1. cesium magnesium fluoride (space group P6_3/mmc): HSE computed least direct gap 8.97 eV
2. TaIr3B (space group Pm-3m): r²SCAN net moment 0.00 μB/atom
3. wolframite indium tantalate: HSE energy of formation -2.45 eV/atom
4. Na2MnO2 (space group Immm): r²SCAN energy of formation -1.70 eV/atom
5. ThCl2F2 (space group Pnma): r2SCAN+rVV10 shear modulus 24 GPa, Young's modulus 62 GPa
6. Cs2NaLuCl6 double perovskite: GGA-PBE density 3.54 g/cm³, energy above competing phases -19 meV/atom, cohesive energy 3.70 eV/atom
7. GeIrO4 (space group P-42_1m): r2SCANh largest atomic moment 0.37 μB, magnetisation 0.00 T, lead of parallel spins over the best other order -31 meV per magnetic atom
8. Tb3W2B10 (space group P6/mmm): GGA-PBE shear modulus 184.7 GPa, Young's modulus 433 GPa